Compound	Space group	Case	Functional	Remark	A_iso(²⁹Si) [MHz]	²⁹Si anisotropic hyperfine parameter b (with A∥ = a + 2b) [MHz]
Si	-	substitutional Co atom (Co_Si), charge 0, spin 1/2, about C3v symmetry, nucleus: Si with 4 Si at 2.36 to 2.38 Å, 5.92 Å from the atom with the most spin, mean of 6 alike	PBEsol on HSE06 geometries	not fully relaxed; another electronic state than HSE06's; may be spin-contaminated; the isotropic part lacks core polarization	0.54	0.29
4H-SiC	P63mc	Cr on Si's site, 4H polytype, charge -1, spin 3/2, on the quasi-cubic site of Si, about Cs symmetry, nucleus: Si with 4 C at 1.85 to 1.91 Å, 3.12 Å from the atom with the most spin, mean of 2 alike	HSE06	the isotropic part lacks core polarization	-9.97	-0.72
α-quartz SiO2	P3221	B on Si's site next to Mg on Si's site, charge -2, spin 1/2, about C1 symmetry, nucleus: Si with 4 O at 1.59 to 1.64 Å, 3.73 Å from the atom with the most spin	PBEsol on HSE06 geometries	the isotropic part lacks core polarization	0.49	-0.28
beta-Si3N4	-	substitutional B impurity at the Si site (B_Si), charge 0, spin 1/2, about Cs symmetry, nucleus: Si with 4 N at 1.72 to 1.81 Å, 1.81 Å from the atom with the most spin, mean of 2 alike	r2SCAN on HSE06 geometries	the isotropic part lacks core polarization	25.8	0.32